strained cells' stresses (r2SCAN+rVV10) gives the sodium aluminum bismuth antimonide NaAlBiSb$_{3}$ (Pnma, #62) (temperature: 600, bands: hse06, carriers: electrons, doping: 19) a longitudinal elastic constant supplied to AMSET of 46 GPa.